* orthorhombic Pd4Ag intermetallic (Immm), (010) face, 7.8 Å film: EAM (force field) surface energy 1.48 J/m2
* hexagonal RhNi3 intermetallic (P63/mmc): DFT-r2SCAN lattice constant a 5.082 Å, lattice constant c 4.118 Å, density 10.06 g/cm³, mean distance to the nearest neighbour 2.503 Å, shortest distance between two atoms 2.490 Å
* rhombohedral hafnium titanium tantalum nitride (Hf3Ti4TaN8) (R-3m), neutral point defect V_Ti (site 2 of 2), 32-atom cell: DFT-r2SCAN mean outward shift of the defect site's first shell of neighbours 0.083 Å, largest shift of a host atom 0.102 Å
* FePd3 (R-3m), (11-20) surface, 5.4 Å film: DFT-r2SCAN work function 4.69 eV
* monoclinic Hg7Se3Te4 (Cm), neutral point defect V_Hg (site 1 of 7), 42-atom cell: DFT-r2SCAN mean outward shift of the defect site's first shell of neighbours -0.127 Å, largest shift of a host atom 0.306 Å
* tetragonal hafnium nickel silicide (HfNi2Si2) (P4/nmm), (100) face, 7.4 Å film: DFT-r2SCAN mean distance to the nearest neighbour 2.344 Å, distance between the film's outermost nuclei 5.761 Å, shortest distance between two atoms 2.215 Å
* Zn2SnGeS6 (R3): r²SCAN+D3(BJ) formation energy -0.57 eV/atom
* Heusler MnCo2Si (Fm-3m): SOGGA11 density of states within about 0.4 eV of the Fermi level 0.467 states/eV per atom, spin polarisation near the Fermi level 42.84 %, largest spin moment on one atom 2.884 μB; vs measured: ordered moment 3.6 μB (L21, for Mn)